r²SCAN+rVV10 run on SnCl4·8H2O (C2/c) finished: theoretical SOC-corrected minimum direct gap = 4.16 eV
r²SCAN+rVV10 run on HfF4·3H2O (P21/c) finished: theoretical SOC-corrected minimum direct gap = 6.75 eV
r²SCAN+rVV10 run on Na3Tl3ZnBr8 (R-3m) finished: theoretical SOC-corrected minimum direct gap = 3.25 eV
r²SCAN+rVV10 run on TlPbLaBr6 (P-31c) finished: theoretical SOC-corrected minimum direct gap = 3.08 eV
r²SCAN+rVV10 run on Cs6AlSb3 (P21/m) finished: theoretical SOC-corrected minimum direct gap = 1.17 eV
r²SCAN+rVV10 run on ZnMoTeO6 (P21212) finished: theoretical SOC-corrected minimum direct gap = 3.30 eV
r²SCAN+rVV10 run on Tl4SnTe3 (I4/mcm) finished: theoretical SOC-corrected minimum direct gap = 0.06 eV
r²SCAN+rVV10 run on Sr5Sn2Te2 (Cmce) finished: theoretical SOC-corrected minimum direct gap = 1.06 eV
r²SCAN+rVV10 run on BaYCuTe3 (P21/m) finished: theoretical SOC-corrected minimum direct gap = 0.47 eV
r²SCAN+rVV10 run on Cs2TlBr5 (Pnma) finished: theoretical SOC-corrected minimum direct gap = 1.38 eV
r²SCAN+rVV10 run on RbTaOBr2Cl2 (C2) finished: theoretical SOC-corrected minimum direct gap = 2.47 eV
r²SCAN+rVV10 run on Hg5I2 (C2/m) finished: theoretical SOC-corrected minimum direct gap = 0.88 eV
DFT-r2SCAN run on Rb2KPaO4 (P2/m) finished: theoretical SOC-corrected minimum direct gap = 3.22 eV
DFT-r2SCAN run on Bi2O(SeO4)2 (P-1) finished: theoretical SOC-corrected minimum direct gap = 3.28 eV
r²SCAN+rVV10 run on HgIn2Ga2Cl6 (P-1) finished: theoretical SOC-corrected minimum direct gap = 2.67 eV
DFT-r2SCAN run on Rb2Zr(IO3)6 (R-3) finished: theoretical SOC-corrected minimum direct gap = 3.98 eV
r²SCAN+rVV10 run on CsRb3K2I6 (C2/m) finished: theoretical SOC-corrected minimum direct gap = 4.12 eV
r²SCAN+rVV10 run on Rb2CeSb2O6 (C2/m) finished: theoretical SOC-corrected minimum direct gap = 1.89 eV
r²SCAN+rVV10 run on HgNO2 (P21/c) finished: theoretical SOC-corrected minimum direct gap = 2.27 eV
DFT-r2SCAN run on ZrIrZnAl (F-43m) finished: theoretical SOC-corrected minimum direct gap = 1.02 eV
r²SCAN+rVV10 run on ReTe2Cl4 (I-4) finished: theoretical SOC-corrected minimum direct gap = 2.13 eV
DFT-r2SCAN run on Sn2O(SO4) (P-421c) finished: theoretical SOC-corrected minimum direct gap = 3.93 eV
DFT-r2SCAN run on Ac3Ga5SnO14 (P321) finished: theoretical SOC-corrected minimum direct gap = 3.89 eV
r²SCAN+rVV10 run on NaTlSrI4 (Imma) finished: theoretical SOC-corrected minimum direct gap = 3.34 eV